Calculated properties

| formula | case | theory | remark | result |
|---|---|---|---|---|
| the 180° domain wall on (100) in polar orthorhombic (Pca21) HfO2 | with the tetragonal pattern reversed and the polar layers in register, at -3% biaxial strain across the polar axis | PBEsol | not checked against measurements | areal energy density of the domain wall 120.7 mJ/m²; domain-wall migration barrier for a one-step move of the whole wall, oxygen crossing the cation plane 59.5 mJ/m²; change in P across the wall, with O moving through the cation plane 132.5 μC/cm2 |
| (010) 180° domain wall in orthorhombic Pca21 Hf0.5Zr0.5O2 | with the tetragonal pattern reversed and the polar layers in register, which is locally Pbca, cations ordered in planes that alternate along b | r²SCAN | not checked against measurements | areal energy density of the domain wall -18.9 mJ/m²; barrier for rigid one-step wall motion, O staying in its cation tetrahedron 595.4 mJ/m²; polarisation change across the wall, with oxygen remaining in its cation tetrahedron 104.1 μC/cm2 |